Computed values

At the r²SCAN + T-matrix and Boltzmann transport level, interstitial O in zinc-blende GaAs [F-43m] (charge -2, no free-carrier scattering, 1e20 defects/cm³) (remark: this method missed its lab check on dopants that give free carriers; the defect's scattering is probably a little low) shows an average phonon-defect relaxation rate 1/τ at 0.5 THz, force-constant change only of 0.064 ns⁻¹, an average phonon-defect relaxation rate 1/τ at 1 THz, force-constant change only of 1.2 ns⁻¹, an average phonon-defect relaxation rate 1/τ at 1.5 THz, force-constant change only of 9.1 ns⁻¹, an average phonon-defect relaxation rate 1/τ at 2 THz, force-constant change only of 79 ns⁻¹, an average phonon-defect relaxation rate 1/τ at 3 THz, force-constant change only of 65 ns⁻¹ and an average phonon-defect relaxation rate 1/τ at 4 THz, force-constant change only of 66 ns⁻¹.
At the HSE06 (partly with r²SCAN force constants) + T-matrix and Boltzmann transport level, Na on In's site in bixbyite In2O3 [Ia-3] (C2-symmetric In site, neutral, 1e20 defects/cm³) (remark: the same calculation in r2SCAN missed its lab check) shows an average phonon-defect relaxation rate 1/τ at 0.5 THz, force-constant change only of 0.071 ns⁻¹, an average phonon-defect relaxation rate 1/τ at 1 THz, force-constant change only of 1.2 ns⁻¹, an average phonon-defect relaxation rate 1/τ at 1.5 THz, force-constant change only of 7.6 ns⁻¹, an average phonon-defect relaxation rate 1/τ at 2 THz, force-constant change only of 34 ns⁻¹, an average phonon-defect relaxation rate 1/τ at 3 THz, force-constant change only of 110 ns⁻¹ and an average phonon-defect relaxation rate 1/τ at 4 THz, force-constant change only of 99 ns⁻¹.
At the r²SCAN + T-matrix and Boltzmann transport level, a phosphorus dopant on a magnesium site in MgO [Fm-3m] (charge +3, defect conc. 1E20 cm-3, w/o free-carrier scattering) (remark: this method missed its lab check on dopants that give free carriers; the defect's scattering is probably a little low) shows an average phonon-defect relaxation rate 1/τ at 2 THz, force-constant change only of 0.92 ns⁻¹, an average phonon-defect relaxation rate 1/τ at 3 THz, force-constant change only of 3.9 ns⁻¹, an average phonon-defect relaxation rate 1/τ at 4 THz, force-constant change only of 12 ns⁻¹, an average phonon-defect relaxation rate 1/τ at 6 THz, force-constant change only of 130 ns⁻¹, an average phonon-defect relaxation rate 1/τ at 8 THz, force-constant change only of 130 ns⁻¹ and an average phonon-defect relaxation rate 1/τ at 12 THz, force-constant change only of 200 ns⁻¹.
At the PBEsol (partly with r²SCAN force constants) + T-matrix and Boltzmann transport level, iron in an interstitial position in GaInZnO4 [R3m] (modeled as ordered, net defect charge +3 e, 2S = 5, defects at 1 × 10²⁶ m⁻³, scattering by free carriers omitted) (remark: the same calculation in r2SCAN missed its lab check on dopants that give free carriers; the defect's scattering is probably a little low; leaves out scattering by the defect's spin or reorientation; the real, disordered material conducts heat much less well) shows an average phonon-defect relaxation rate 1/τ at 0.5 THz, force-constant change only of 0.092 ns⁻¹, an average phonon-defect relaxation rate 1/τ at 1 THz, force-constant change only of 1.5 ns⁻¹, an average phonon-defect relaxation rate 1/τ at 1.5 THz, force-constant change only of 17 ns⁻¹, an average phonon-defect relaxation rate 1/τ at 2 THz, force-constant change only of 110 ns⁻¹, an average phonon-defect relaxation rate 1/τ at 3 THz, force-constant change only of 150 ns⁻¹ and an average phonon-defect relaxation rate 1/τ at 4 THz, force-constant change only of 140 ns⁻¹.
At the HSE06 (partly with r²SCAN force constants) + T-matrix and Boltzmann transport level, substitutional bismuth in α-Ge (charge +1, defect conc. 1E20 cm-3, w/o free-carrier scattering) (remark: the same calculation in r2SCAN missed its lab check on dopants that give free carriers) shows an average phonon-defect relaxation rate 1/τ at 0.5 THz, force-constant change only of 0.0036 ns⁻¹, an average phonon-defect relaxation rate 1/τ at 1 THz, force-constant change only of 0.070 ns⁻¹, an average phonon-defect relaxation rate 1/τ at 1.5 THz, force-constant change only of 0.69 ns⁻¹, an average phonon-defect relaxation rate 1/τ at 2 THz, force-constant change only of 16 ns⁻¹, an average phonon-defect relaxation rate 1/τ at 3 THz, force-constant change only of 17 ns⁻¹ and an average phonon-defect relaxation rate 1/τ at 4 THz, force-constant change only of 4.8 ns⁻¹.
According to PBEsol (partly with r²SCAN force constants) + T-matrix and Boltzmann transport, a silicon dopant on an aluminum site in B3 AlSb (charge +1, defect conc. 1E20 cm-3, w/o free-carrier scattering) (remark: the same calculation in r2SCAN missed its lab check on dopants that give free carriers; the defect's scattering is probably a little low) has an average phonon-defect relaxation rate 1/τ at 0.5 THz, force-constant change only of 0.0059 ns⁻¹, an average phonon-defect relaxation rate 1/τ at 1 THz, force-constant change only of 0.16 ns⁻¹, an average phonon-defect relaxation rate 1/τ at 1.5 THz, force-constant change only of 5.9 ns⁻¹, an average phonon-defect relaxation rate 1/τ at 2 THz, force-constant change only of 23 ns⁻¹ and an average phonon-defect relaxation rate 1/τ at 3 THz, force-constant change only of 18 ns⁻¹.
At the HSE06 (partly with r²SCAN force constants) + T-matrix and Boltzmann transport level, a tungsten dopant on a silicon site in zinc-blende GeSi (ordered structure, neutral charge state, 2 unpaired electrons, defect concentration 1×10²⁰ cm⁻³) (remark: the same calculation in r2SCAN missed its lab check; leaves out scattering by the defect's spin or reorientation; from a small supercell, whose images affect the defect strongly; the real, disordered material conducts heat much less well) shows an average phonon-defect relaxation rate 1/τ at 0.5 THz, force-constant change only of 0.017 ns⁻¹, an average phonon-defect relaxation rate 1/τ at 1 THz, force-constant change only of 0.31 ns⁻¹, an average phonon-defect relaxation rate 1/τ at 1.5 THz, force-constant change only of 1.9 ns⁻¹, an average phonon-defect relaxation rate 1/τ at 2 THz, force-constant change only of 9.0 ns⁻¹, an average phonon-defect relaxation rate 1/τ at 3 THz, force-constant change only of 110 ns⁻¹ and an average phonon-defect relaxation rate 1/τ at 4 THz, force-constant change only of 61 ns⁻¹.
At the r²SCAN + T-matrix and Boltzmann transport level, P on Si's site in 3C-SiC [F-43m] (charge +1, no free-carrier scattering, 1e20 defects/cm³) (remark: this method missed its lab check on dopants that give free carriers; the defect's scattering is probably a little low) shows an average phonon-defect relaxation rate 1/τ at 2 THz, force-constant change only of 0.0034 ns⁻¹, an average phonon-defect relaxation rate 1/τ at 3 THz, force-constant change only of 0.018 ns⁻¹, an average phonon-defect relaxation rate 1/τ at 4 THz, force-constant change only of 0.064 ns⁻¹, an average phonon-defect relaxation rate 1/τ at 6 THz, force-constant change only of 0.58 ns⁻¹, an average phonon-defect relaxation rate 1/τ at 8 THz, force-constant change only of 3.5 ns⁻¹ and an average phonon-defect relaxation rate 1/τ at 12 THz, force-constant change only of 10 ns⁻¹.
According to r²SCAN + T-matrix and Boltzmann transport, arsenic in an interstitial position in diamond (C) (defect density 1e20 cm-3, +1 charge state, 2 unpaired spins, electron-phonon scattering not included) (remark: this method missed its lab check on dopants that give free carriers; leaves out scattering by the defect's spin or reorientation) has an average phonon-defect relaxation rate 1/τ at 4 THz, force-constant change only of 2.3 ns⁻¹, an average phonon-defect relaxation rate 1/τ at 6 THz, force-constant change only of 18 ns⁻¹, an average phonon-defect relaxation rate 1/τ at 8 THz, force-constant change only of 110 ns⁻¹, an average phonon-defect relaxation rate 1/τ at 12 THz, force-constant change only of 150 ns⁻¹, an average phonon-defect relaxation rate 1/τ at 16 THz, force-constant change only of 190 ns⁻¹ and an average phonon-defect relaxation rate 1/τ at 24 THz, force-constant change only of 140 ns⁻¹.
At the HSE06 (partly with r²SCAN force constants) + T-matrix and Boltzmann transport level, a hydrogen dopant on an oxygen site in rutile SnO2 (charge +1, defect conc. 1E20 cm-3, w/o free-carrier scattering) (remark: the same calculation in r2SCAN missed its lab check on dopants that give free carriers; the defect's scattering is probably a little low) shows an average phonon-defect relaxation rate 1/τ at 1.5 THz, force-constant change only of 19 ns⁻¹, an average phonon-defect relaxation rate 1/τ at 2 THz, force-constant change only of 150 ns⁻¹, an average phonon-defect relaxation rate 1/τ at 3 THz, force-constant change only of 68 ns⁻¹, an average phonon-defect relaxation rate 1/τ at 4 THz, force-constant change only of 42 ns⁻¹, an average phonon-defect relaxation rate 1/τ at 6 THz, force-constant change only of 75 ns⁻¹ and an average phonon-defect relaxation rate 1/τ at 8 THz, force-constant change only of 48 ns⁻¹.
According to HSE06 (partly with r²SCAN force constants) + T-matrix and Boltzmann transport, zinc in an interstitial position in β-Si3N4 [P63/m] (charge +2, defect conc. 1E20 cm-3, w/o free-carrier scattering) (remark: the same calculation in r2SCAN missed its lab check on dopants that give free carriers; the defect's scattering is probably a little low; this method makes the pure crystal's conductivity far too high; rough, as an atom is too loosely held to be harmonic) has an average phonon-defect relaxation rate 1/τ at 2 THz, force-constant change only of 0.28 ns⁻¹, an average phonon-defect relaxation rate 1/τ at 3 THz, force-constant change only of 3.2 ns⁻¹, an average phonon-defect relaxation rate 1/τ at 4 THz, force-constant change only of 4.4 ns⁻¹, an average phonon-defect relaxation rate 1/τ at 6 THz, force-constant change only of 45 ns⁻¹, an average phonon-defect relaxation rate 1/τ at 8 THz, force-constant change only of 62 ns⁻¹ and an average phonon-defect relaxation rate 1/τ at 12 THz, force-constant change only of 69 ns⁻¹.
According to HSE06 (partly with r²SCAN force constants) + T-matrix and Boltzmann transport, Se on O's site in wurtzite ZnO [P63mc] (neutral, 1e20 defects/cm³) (remark: the same calculation in r2SCAN missed its lab check; the longest shear waves are probably too slow) has an average phonon-defect relaxation rate 1/τ at 0.5 THz, force-constant change only of 0.011 ns⁻¹ and an average phonon-defect relaxation rate 1/τ at 1 THz, force-constant change only of 0.20 ns⁻¹.
At the HSE06 (partly with r²SCAN force constants) + T-matrix and Boltzmann transport level, fluorine in an interstitial position in cubic BN (charge +1, defect conc. 1E20 cm-3, w/o free-carrier scattering) (remark: the same calculation in r2SCAN missed its lab check on dopants that give free carriers; the defect's scattering is probably a little low; from a small supercell, whose images affect the defect strongly) shows an average phonon-defect relaxation rate 1/τ at 3 THz, force-constant change only of 0.049 ns⁻¹, an average phonon-defect relaxation rate 1/τ at 4 THz, force-constant change only of 0.17 ns⁻¹, an average phonon-defect relaxation rate 1/τ at 6 THz, force-constant change only of 1.2 ns⁻¹, an average phonon-defect relaxation rate 1/τ at 8 THz, force-constant change only of 8.6 ns⁻¹, an average phonon-defect relaxation rate 1/τ at 12 THz, force-constant change only of 78 ns⁻¹ and an average phonon-defect relaxation rate 1/τ at 16 THz, force-constant change only of 90 ns⁻¹.
At the r²SCAN + T-matrix and Boltzmann transport level, Al on Hf's site in monoclinic HfO2 [P21/c] (charge -1, no free-carrier scattering, 1e20 defects/cm³) (remark: this method missed its lab check on dopants that give free carriers; the defect's scattering is probably a little low; the host's anharmonic force constants fit less well than usual) shows an average phonon-defect relaxation rate 1/τ at 1.5 THz, force-constant change only of 4.0 ns⁻¹, an average phonon-defect relaxation rate 1/τ at 2 THz, force-constant change only of 28 ns⁻¹, an average phonon-defect relaxation rate 1/τ at 3 THz, force-constant change only of 85 ns⁻¹, an average phonon-defect relaxation rate 1/τ at 4 THz, force-constant change only of 66 ns⁻¹, an average phonon-defect relaxation rate 1/τ at 6 THz, force-constant change only of 69 ns⁻¹ and an average phonon-defect relaxation rate 1/τ at 8 THz, force-constant change only of 87 ns⁻¹.
According to r²SCAN + T-matrix and Boltzmann transport, fluorine in an interstitial position in cubic BAs [F-43m] (charge +1, defect conc. 1E20 cm-3, w/o free-carrier scattering) (remark: this method missed its lab check on dopants that give free carriers; rough, as an atom is too loosely held to be harmonic; its structure depends on the supercell's size) has an average phonon-defect relaxation rate 1/τ at 1.5 THz, force-constant change only of 0.87 ns⁻¹, an average phonon-defect relaxation rate 1/τ at 2 THz, force-constant change only of 1.2 ns⁻¹, an average phonon-defect relaxation rate 1/τ at 3 THz, force-constant change only of 5.5 ns⁻¹, an average phonon-defect relaxation rate 1/τ at 4 THz, force-constant change only of 45 ns⁻¹, an average phonon-defect relaxation rate 1/τ at 6 THz, force-constant change only of 45 ns⁻¹ and an average phonon-defect relaxation rate 1/τ at 8 THz, force-constant change only of 39 ns⁻¹.
At the PBEsol (partly with r²SCAN force constants) + T-matrix and Boltzmann transport level, carbon in an interstitial position in diamond cubic Si (net charge +1, 1 unpaired e⁻, 1E20 defects/cc, free-carrier scattering omitted) (remark: the same calculation in r2SCAN missed its lab check on dopants that give free carriers; leaves out scattering by the defect's spin or reorientation; from a small supercell, whose images affect the defect strongly) shows an average phonon-defect relaxation rate 1/τ at 1 THz, force-constant change only of 0.69 ns⁻¹, an average phonon-defect relaxation rate 1/τ at 1.5 THz, force-constant change only of 6.0 ns⁻¹, an average phonon-defect relaxation rate 1/τ at 2 THz, force-constant change only of 77 ns⁻¹, an average phonon-defect relaxation rate 1/τ at 3 THz, force-constant change only of 140 ns⁻¹, an average phonon-defect relaxation rate 1/τ at 4 THz, force-constant change only of 88 ns⁻¹ and an average phonon-defect relaxation rate 1/τ at 6 THz, force-constant change only of 96 ns⁻¹.
At the HSE06 (partly with r²SCAN force constants) + T-matrix and Boltzmann transport level, a nitrogen dopant on an oxygen site in rutile GeO2 (charge -1, defect conc. 1E20 cm-3, w/o free-carrier scattering) (remark: the same calculation in r2SCAN missed its lab check on dopants that give free carriers; the defect's scattering is probably a little low) shows an average phonon-defect relaxation rate 1/τ at 1.5 THz, force-constant change only of 0.029 ns⁻¹, an average phonon-defect relaxation rate 1/τ at 2 THz, force-constant change only of 0.096 ns⁻¹, an average phonon-defect relaxation rate 1/τ at 3 THz, force-constant change only of 0.73 ns⁻¹, an average phonon-defect relaxation rate 1/τ at 4 THz, force-constant change only of 4.4 ns⁻¹, an average phonon-defect relaxation rate 1/τ at 6 THz, force-constant change only of 27 ns⁻¹ and an average phonon-defect relaxation rate 1/τ at 8 THz, force-constant change only of 25 ns⁻¹.
At the HSE06 (partly with r²SCAN force constants) + T-matrix and Boltzmann transport level, hydrogen in an interstitial position in bromellite (BeO) (charge -1, defect conc. 1E20 cm-3, w/o free-carrier scattering) (remark: the same calculation in r2SCAN missed its lab check on dopants that give free carriers; the defect's scattering is probably a little low) shows an average phonon-defect relaxation rate 1/τ at 3 THz, force-constant change only of 0.59 ns⁻¹, an average phonon-defect relaxation rate 1/τ at 4 THz, force-constant change only of 1.8 ns⁻¹, an average phonon-defect relaxation rate 1/τ at 6 THz, force-constant change only of 9.3 ns⁻¹, an average phonon-defect relaxation rate 1/τ at 8 THz, force-constant change only of 40 ns⁻¹, an average phonon-defect relaxation rate 1/τ at 12 THz, force-constant change only of 110 ns⁻¹ and an average phonon-defect relaxation rate 1/τ at 16 THz, force-constant change only of 110 ns⁻¹.
According to r²SCAN + T-matrix and Boltzmann transport, a hydrogen dopant on a phosphorus site in c-BP (charge state 0, optimized geometry with off-center H, 1E20 defects/cc) (remark: this method missed its lab check) has an average phonon-defect relaxation rate 1/τ at 1.5 THz, force-constant change only of 0.22 ns⁻¹, an average phonon-defect relaxation rate 1/τ at 2 THz, force-constant change only of 0.83 ns⁻¹, an average phonon-defect relaxation rate 1/τ at 3 THz, force-constant change only of 14 ns⁻¹, an average phonon-defect relaxation rate 1/τ at 4 THz, force-constant change only of 130 ns⁻¹, an average phonon-defect relaxation rate 1/τ at 6 THz, force-constant change only of 150 ns⁻¹ and an average phonon-defect relaxation rate 1/τ at 8 THz, force-constant change only of 150 ns⁻¹.
According to r²SCAN + T-matrix and Boltzmann transport, zinc in an interstitial position in wurtzite GaN (charge +2, defect conc. 1E20 cm-3, w/o free-carrier scattering) (remark: this method missed its lab check on dopants that give free carriers; the defect's scattering is probably a little low) has an average phonon-defect relaxation rate 1/τ at 1 THz, force-constant change only of 0.066 ns⁻¹, an average phonon-defect relaxation rate 1/τ at 1.5 THz, force-constant change only of 0.40 ns⁻¹, an average phonon-defect relaxation rate 1/τ at 2 THz, force-constant change only of 1.6 ns⁻¹, an average phonon-defect relaxation rate 1/τ at 3 THz, force-constant change only of 16 ns⁻¹, an average phonon-defect relaxation rate 1/τ at 4 THz, force-constant change only of 120 ns⁻¹ and an average phonon-defect relaxation rate 1/τ at 6 THz, force-constant change only of 120 ns⁻¹.
According to r²SCAN + T-matrix and Boltzmann transport, a gold dopant on an aluminum site in wurtzite AlN [P63mc] (defect density 1e20 cm-3, +1 charge state, 3 unpaired spins, electron-phonon scattering not included) (remark: this method missed its lab check on dopants that give free carriers; the defect's scattering is probably a little low; leaves out scattering by the defect's spin or reorientation) has an average phonon-defect relaxation rate 1/τ at 2 THz, force-constant change only of 0.46 ns⁻¹, an average phonon-defect relaxation rate 1/τ at 3 THz, force-constant change only of 2.9 ns⁻¹, an average phonon-defect relaxation rate 1/τ at 4 THz, force-constant change only of 15 ns⁻¹, an average phonon-defect relaxation rate 1/τ at 6 THz, force-constant change only of 210 ns⁻¹, an average phonon-defect relaxation rate 1/τ at 8 THz, force-constant change only of 100 ns⁻¹ and an average phonon-defect relaxation rate 1/τ at 12 THz, force-constant change only of 96 ns⁻¹.
At the PBEsol (partly with r²SCAN force constants) + T-matrix and Boltzmann transport level, H on N's site in wurtzite InN [P63mc] (charge +2, no free-carrier scattering, 1e20 defects/cm³) (remark: the same calculation in r2SCAN missed its lab check on dopants that give free carriers; the defect's scattering is probably a little low; the host's gap nearly or wholly closes in this functional; rough, as an atom is too loosely held to be harmonic) shows an average phonon-defect relaxation rate 1/τ at 0.5 THz, force-constant change only of 0.043 ns⁻¹, an average phonon-defect relaxation rate 1/τ at 1 THz, force-constant change only of 2.1 ns⁻¹, an average phonon-defect relaxation rate 1/τ at 1.5 THz, force-constant change only of 170 ns⁻¹, an average phonon-defect relaxation rate 1/τ at 2 THz, force-constant change only of 37 ns⁻¹, an average phonon-defect relaxation rate 1/τ at 3 THz, force-constant change only of 59 ns⁻¹ and an average phonon-defect relaxation rate 1/τ at 4 THz, force-constant change only of 72 ns⁻¹.
According to r²SCAN + T-matrix and Boltzmann transport, a nitrogen dopant on an oxygen site in β-Ga2O3 (three-coordinate oxygen site (two Ga_tet neighbors), defect charge -1, electron–phonon scattering not included, 1 × 10²⁰ defects per cm³) (remark: this method missed its lab check on dopants that give free carriers; the defect's scattering is probably a little low) has an average phonon-defect relaxation rate 1/τ at 1.5 THz, force-constant change only of 0.21 ns⁻¹, an average phonon-defect relaxation rate 1/τ at 2 THz, force-constant change only of 1.0 ns⁻¹, an average phonon-defect relaxation rate 1/τ at 3 THz, force-constant change only of 3.7 ns⁻¹, an average phonon-defect relaxation rate 1/τ at 4 THz, force-constant change only of 18 ns⁻¹ and an average phonon-defect relaxation rate 1/τ at 6 THz, force-constant change only of 30 ns⁻¹.
At the HSE06 (partly with r²SCAN force constants) + T-matrix and Boltzmann transport level, a palladium dopant on an aluminum site in alpha-Al2O3 [R-3c] (charge +1, defect conc. 1E20 cm-3, w/o free-carrier scattering) (remark: the same calculation in r2SCAN missed its lab check on dopants that give free carriers; the defect's scattering is probably a little low) shows an average phonon-defect relaxation rate 1/τ at 2 THz, force-constant change only of 0.21 ns⁻¹, an average phonon-defect relaxation rate 1/τ at 3 THz, force-constant change only of 1.1 ns⁻¹, an average phonon-defect relaxation rate 1/τ at 4 THz, force-constant change only of 3.6 ns⁻¹, an average phonon-defect relaxation rate 1/τ at 6 THz, force-constant change only of 17 ns⁻¹, an average phonon-defect relaxation rate 1/τ at 8 THz, force-constant change only of 34 ns⁻¹ and an average phonon-defect relaxation rate 1/τ at 12 THz, force-constant change only of 87 ns⁻¹.
At the r²SCAN + T-matrix and Boltzmann transport level, Te on As's site in zinc-blende InAs [F-43m] (charge +1, no free-carrier scattering, 1e20 defects/cm³) (remark: this method missed its lab check on dopants that give free carriers; the defect's scattering is probably a little low; the host's gap nearly or wholly closes in this functional) shows an average phonon-defect relaxation rate 1/τ at 0.5 THz, force-constant change only of 0.015 ns⁻¹, an average phonon-defect relaxation rate 1/τ at 1 THz, force-constant change only of 0.96 ns⁻¹, an average phonon-defect relaxation rate 1/τ at 1.5 THz, force-constant change only of 16 ns⁻¹ and an average phonon-defect relaxation rate 1/τ at 2 THz, force-constant change only of 7.9 ns⁻¹.